| formula | symmetry | theory | remark | energy of mixing ΔE_mix (reference states: YGe₂ and ScGe₂, both in space group I41/amd) [meV per atom] |
|---|---|---|---|---|
| YSc3Ge8 | C222 | vdW-DF2 | doubtful: it includes the strain energy of another functional's geometry | 11.63 |
| YScGe4 | P2/c | r2SCAN+SOC | doubtful: it includes the strain energy of another functional's geometry | 17.62 |